Formula, Symmetry, Method, Bulk modulus [GPa]
trigonal CaBi2O6, "P-31m, no. 162", PET-OMat-S (machine-learned potential), 79
cubic HfRu2In, "Fm-3m, no. 225", PET-OMat-S (machine-learned potential), 178
Ta2MoC2Si, I4mm, DFT-PBEsol, 226
monoclinic Cu2In2SeSTe2, "C2, no. 5", DFT-PBEsol, 59